{"formula": "ZnPS3", "case": "neutral P vacancy in a sheet, 30-atom cell, from the pure elements", "xc": "r²SCAN+D3(BJ)-ATM", "formation energy E_f [eV]": 2.51}
{"formula": "MoNb14Ta", "sg": "P4/mmm", "case": "neutral niobium vacancy (site 4 of 5), 32-atom cell, from the pure elements", "xc": "hybrid DFT (HSE06)", "remark": "doubtful: it includes the strain energy of another functional's geometry", "formation energy E_f [eV]": 2.59}
{"formula": "MoAlCN", "sg": "P3m1", "case": "neutral carbon vacancy, 36-atom cell, from the pure elements", "xc": "DFT (PBEsol)", "formation energy E_f [eV]": 0.62}
{"formula": "TaScBa2O6", "sg": "P4/mmm", "case": "neutral interstitial oxygen, 40-atom cell, from the pure elements", "xc": "hybrid DFT (HSE06)", "remark": "doubtful: it includes the strain energy of another functional's geometry", "formation energy E_f [eV]": 0.99}
{"formula": "NbTaC2", "sg": "P31m", "case": "neutral antisite niobium on the tantalum sublattice (3-fold site), 36-atom cell, from the pure elements", "xc": "DFT (PBEsol)", "formation energy E_f [eV]": -0.08}
{"formula": "Ga4InAsSb4", "sg": "Cm", "case": "neutral antisite arsenic on the gallium sublattice (site 4 of 4), 30-atom cell, from the pure elements", "xc": "DFT (PBEsol)", "remark": "doubtful", "formation energy E_f [eV]": 1.24}
{"formula": "Mg3Pd4Al", "sg": "I4/mmm", "case": "neutral Pd-on-Mg antisite (14-fold site), 32-atom cell, from the pure elements", "xc": "DFT (PBEsol)", "formation energy E_f [eV]": 0.71}
{"formula": "RbHgBiBr6", "sg": "P312", "case": "neutral Ar interstitial, 27-atom cell, from the pure elements", "xc": "hybrid DFT (HSE06)", "remark": "doubtful: it includes the strain energy of another functional's geometry", "formation energy E_f [eV]": 0.50}
{"formula": "Ba2SrAg6", "sg": "P-31m", "case": "neutral H interstitial, 27-atom cell, from the pure elements", "xc": "SevenNet-0 (machine-learned potential)", "formation energy E_f [eV]": -0.15}
{"formula": "Na2NiCrF7", "sg": "Imma", "case": "neutral F vacancy (next to 1 Cr), 44-atom cell, from the pure elements", "xc": "DFT (PBEsol)", "remark": "not the ground state", "formation energy E_f [eV]": 5.08}
{"formula": "orthorhombic PVO4", "sg": "Cmcm", "case": "neutral vanadium vacancy, 36-atom cell, from the pure elements", "xc": "r²SCAN+D3(BJ)-ATM", "remark": "not the ground state; doubtful: it includes the strain energy of another functional's geometry", "formation energy E_f [eV]": 6.52}
{"formula": "RbScSe2O6", "sg": "P63mc", "case": "neutral O vacancy (3-fold site), 40-atom cell, from the pure elements", "xc": "hybrid DFT (HSE06)", "formation energy E_f [eV]": 2.83}
{"formula": "GaAgLa4", "sg": "P4/mcc", "case": "neutral lanthanum vacancy, 24-atom cell, from the pure elements", "xc": "DFT (r2SCAN)", "formation energy E_f [eV]": 1.55}
{"formula": "GaIn3P2Sb2", "sg": "R3m", "case": "neutral antisite gallium on the indium sublattice (next to 4 P), 32-atom cell, from the pure elements", "xc": "r²SCAN+D3(BJ)", "formation energy E_f [eV]": 0.14}
{"formula": "Sn3CuAg11Sb", "sg": "Pmm2", "case": "neutral tin vacancy (next to 12 Ag), 32-atom cell, from the pure elements", "xc": "SevenNet-l3i5 (machine-learned potential)", "formation energy E_f [eV]": 0.95}
{"formula": "TaZrHfSi6", "sg": "P2", "case": "neutral hafnium vacancy, 36-atom cell, from the pure elements", "xc": "DFT (PBEsol)", "formation energy E_f [eV]": 4.46}
{"formula": "Ta2ZrHfGe2", "sg": "I4mm", "case": "neutral antisite zirconium on the tantalum sublattice, 30-atom cell, from the pure elements", "xc": "WC", "remark": "doubtful: it includes the strain energy of another functional's geometry", "formation energy E_f [eV]": -0.03}
{"formula": "OsSr2H6", "sg": "Fm-3m", "case": "neutral interstitial osmium, 72-atom cell, from the pure elements", "xc": "DFT (PBEsol)", "remark": "doubtful", "formation energy E_f [eV]": 4.13}
{"formula": "BiLa2SbTe2", "sg": "P-4m2", "case": "neutral antisite bismuth on the lanthanum sublattice, 24-atom cell, from the pure elements", "xc": "r²SCAN-L", "remark": "doubtful: it includes the strain energy of another functional's geometry", "formation energy E_f [eV]": 4.46}
{"formula": "Zn2CdMgO4", "sg": "I-4", "case": "neutral antisite zinc on the cadmium sublattice, 32-atom cell, from the pure elements", "xc": "DFT (r2SCAN)", "formation energy E_f [eV]": -0.84}
{"formula": "Ag5IrSc6", "sg": "Immm", "case": "neutral antisite iridium on the scandium sublattice (next to 6 Ag, 2 Ir and 6 Sc), 24-atom cell, from the pure elements", "xc": "PET-MAD-S 1.6 (machine-learned potential)", "formation energy E_f [eV]": -0.65}
{"formula": "TiBr2I", "sg": "Amm2", "case": "neutral bromine vacancy (site 2 of 3), 32-atom cell, from the pure elements", "xc": "SevenNet-l3i5 (machine-learned potential)", "remark": "doubtful: it includes the strain energy of another functional's geometry", "formation energy E_f [eV]": 1.93}
{"formula": "BiVO4", "sg": "Pnna", "case": "neutral O vacancy (3-fold site), 48-atom cell, from the pure elements", "xc": "r²SCAN+D3(BJ)-ATM", "formation energy E_f [eV]": 3.81}
{"formula": "CdTlSbBr6", "sg": "P312", "case": "neutral bromine vacancy, 27-atom cell, from the pure elements", "xc": "hybrid DFT (HSE06)", "remark": "doubtful: it includes the strain energy of another functional's geometry", "formation energy E_f [eV]": 2.10}
{"formula": "Mo8Ti", "sg": "I4/mmm", "case": "neutral antisite titanium on the molybdenum sublattice (next to 6 Mo and 2 Ti), 27-atom cell, Ti-rich", "xc": "DFT (PBEsol)", "formation energy E_f [eV]": -0.40}
{"formula": "Zn2Ag3La", "sg": "P6/mmm", "case": "neutral interstitial lanthanum, 36-atom cell, from the pure elements", "xc": "PET-OMat-S (machine-learned potential)", "remark": "doubtful: a label or description may not fit the structure that was computed", "formation energy E_f [eV]": 1.45}
{"formula": "Mn2Cu2Ca3Sb4", "sg": "P-3m1", "case": "neutral calcium vacancy (9-fold site), 33-atom cell, from the pure elements", "xc": "DFT (r2SCAN)", "remark": "doubtful: it includes the strain energy of another functional's geometry", "formation energy E_f [eV]": 3.11}
{"formula": "Al3Ga3As2Sb4", "sg": "Pmm2", "case": "neutral interstitial arsenic, 24-atom cell, from the pure elements", "xc": "PET-MAD-S 1.6 (machine-learned potential)", "formation energy E_f [eV]": 2.42}
{"formula": "ZnPd6La2", "sg": "P-3m1", "case": "neutral lanthanum vacancy, 27-atom cell, from the pure elements", "xc": "DFT (PBEsol)", "formation energy E_f [eV]": 5.35}
{"formula": "NbNa3S2Se2", "sg": "Fmm2", "case": "neutral antisite selenium on the niobium sublattice, 32-atom cell, from the pure elements", "xc": "r²SCAN+rVV10", "remark": "doubtful: it includes the strain energy of another functional's geometry", "formation energy E_f [eV]": 4.57}
{"formula": "ZrPbTl2S4", "sg": "C2/c", "case": "neutral lithium interstitial, 32-atom cell, from the pure elements", "xc": "MACE-MPA-0 (machine-learned potential)", "formation energy E_f [eV]": -0.52}
{"formula": "PdZn3", "sg": "I4/mmm", "case": "neutral Pd vacancy, 36-atom cell, Zn-rich", "xc": "DFT (r2SCAN)", "formation energy E_f [eV]": 0.62}